Crystal; Case; Functional; Remark; Result
low-density amorphous InGaZnO4 (5.24 g/cm³); "O atom (neighbours Ga at 1.84 Å (which has 4 O), Zn at 1.88 Å (3 O), In at 2.15 Å (5 O); 2.98 Å from the defect) at an O vacancy (charge +2; the missing O was bonded to 1 In, 1 Ga and 1 Zn; nearest metals In at 2.2 Å, Zn at 2.2 Å, Ga at 2.8 Å, Zn at 3.1 Å and In at 3.5 Å)"; LAK on r²SCAN geometries; "such values missed their lab check; a learned potential made the glass; includes a lasting rearrangement of the glass"; "electric quadrupole coupling constant C_Q of the O-17 nucleus 5.37 MHz; asymmetry parameter η of the electric field gradient tensor 0.28"
amorphous 2:1:1 indium-gallium-zinc oxide; O atom (bonded to 3 In and 1 Zn at 1.97 to 2.37 Å), quenched, defect-free, sample ID 3; r²SCAN with semicore states; "such values missed their lab check; a learned potential made the glass"; electric quadrupole coupling constant C_Q of the O-17 nucleus 2.42 MHz